First-principles data

1. single Pt atom on free-standing monolayer 1H-MoS2 with a V_MoS3 vacancy complex (one Mo and three neighbouring S, cut from the upper face), adsorption site on approach from below: r2SCAN+rVV10 Bader charge of Pt -0.05 e, Hirshfeld spin population of Pt, N↑ − N↓ 0.00 μB, total magnetisation 0 μB, shortest Pt-S distance 2.26 Å, shortest Pt-Mo distance 2.69 Å
2. single Pt adatom on suspended graphene with one C vacancy, biaxially stretched by 6%, at its adsorption site: r2SCAN+rVV10 Bader charge of Pt 0.38 e, Hirshfeld spin population of Pt, N↑ − N↓ 0.00 μB, total magnetisation 0 μB, shortest Pt-C distance 1.92 Å
3. bare Pt(111) surface, surface Pt atom (bonded to 12 Pt; 2.3 Å below the surface's top heavy atom; one of 16 alike): r2SCAN on r2SCAN+rVV10 geometries atoms-in-molecules (AIM) charge on Pt in the ground state 0.05 e, final-state partial charge on Pt from Bader analysis, including the charge of the core hole 0.08 e
4. nickel monoaluminide (NiAl) in Pm-3m, Pt_Ni center: DFT (r2SCAN) Bader charge on Pt -3.08 e, Pt site moment, m(Pt) 0.0 μB, relaxation volume 6.0 Å3, minimum Pt-Al distance 2.55 Å, minimum Pt-Ni distance 2.86 Å
5. ruthenium monoaluminide (RuAl) in Pm-3m, Pt substituting for Ru at the (112) antiphase boundary, 1/2[11-1] shift, after a sideways translation away from the ideal geometry: DFT (r2SCAN) Bader charge of Pt at the site nearest the fault plane -1.92 e, shortest interatomic distance from Pt at the site adjacent to the fault plane (closest site) 2.57 Å, Bader charge of Pt far from the fault -2.30 e, shortest bond length of Pt in the bulk-like region away from the fault 2.623 Å, defect relaxation volume away from the fault, in the bulk-like region 1.0 Å3
6. WSi2 in I4/mmm, Pt migration by the vacancy mechanism, on W's site, paired with a vacancy of W: DFT (r2SCAN) Bader charge on Pt at the saddle point -1.43 e, local magnetic moment on Pt in the transition state 0.0 μB, relaxation volume at the saddle point 12.1 Å3, minimum Pt-Si distance at the transition state 2.48 Å, minimum Pt-W distance at the transition state 2.96 Å
7. copper dialuminide (CuAl2) in I4/mcm, Pt_Cu center: DFT (r2SCAN) Bader charge on Pt -3.89 e, Pt site moment, m(Pt) 0.0 μB, relaxation volume 5.7 Å3, minimum Pt-Cu distance 2.50 Å, minimum Pt-Al distance 2.58 Å
8. aluminium (Al) in Fm-3m, (111) cleavage through a layer of substitutional Pt on Al sites, platinum sheet concentration 3.63/nm², equivalent to 1 in every 4 primitive planar cells, neutral supercell, to be split at an interlayer distance of 2.30 Å, Pt in the still intact crystal: DFT (r2SCAN) Bader charge on Pt -3.13 e, minimum Pt-Al distance 2.76 Å, expansion perpendicular to the sheet -0.11 Å
9. bare C54-TiSi2(001), Pt atom (bonded to 4 C, and to 2 Si of the surface) of intact adsorbed Pt(MeCp)Me3, coverage 0.64 per nm²: r2SCAN on r2SCAN+rVV10 geometries (remark: the thin slab distorts; the surface is metastable, as it has a lower form; partly dissociated, with a bond stretched by over 18%; at best metastable, as a reacted form is lower) atoms-in-molecules (AIM) charge on Pt in the ground state -0.28 e, final-state partial charge on Pt from Bader analysis, including the charge of the core hole -0.34 e, change in adsorbate Bader electron population from the ground state to the core-hole state (overestimates electron transfer) 0.96